Compound	Symmetry	Case	Theory	¹⁴N Fermi contact hyperfine constant [MHz]	Dipolar hyperfine coupling T of ¹⁴N (A∥ = A_iso + 2T) [MHz]	C_Q(¹⁴N) [MHz]	N↑ − N↓ in the atom's Voronoi cell [electrons]
beta-Si3N4	P63/m	O on N's site next to a vacancy of N, charge -1, spin 1/2, on the N site with 3 Si at a mean 1.73 Å and the N site with 3 Si at a mean 1.74 Å, about Cs symmetry, nucleus: N with 3 Si at 1.68 to 1.73 Å, 3.23 Å from the atom with the most spin, mean of 2 alike	DD-PBE0 on HSE06 geometries	1.78	0.23	-1.81	0.004